PET-OMat-S (machine-learned potential) run on Fe2O3Pr2Se2 in #139, +1.5% biaxial strain parallel to (001) finished: V/N = 18.0 Å3/atom
HSE run on KTmS2 in R-3m finished: net magnetic moment μ = 0.50 μ_B/atom
HSE03 run on Ge2H6O2Se in #63 finished: calculated lowest direct bandgap = 3.631 eV
r²SCAN run on C7HfSi6 in #44 finished: calculated lowest direct bandgap = 1.134 eV
SevenNet-0 (machine-learned potential) run on Pb2AlBiO6 in I4/m finished: formation energy = -1.44 eV/atom
DFT-LDA run on CoCu3In2 in #8 finished: calculated energy band gap = 0.00 eV
SevenNet-l3i5 (machine-learned potential) run on Cu4GdSc in #51 finished: energy relative to the ordered Pmna structure = -1.574 meV/atom
MACE-MPA-0 (machine-learned potential) run on AuCd2In2Ru in #123 finished: stiffness matrix element C44 = 14.61 GPa, νH = 0.400, longitudinal wave velocity of the polycrystalline aggregate = 2.991 km s⁻¹, transverse wave speed cT in a polycrystalline solid = 1.221 km s⁻¹, Debye temperature from elastic constants = 144.4 K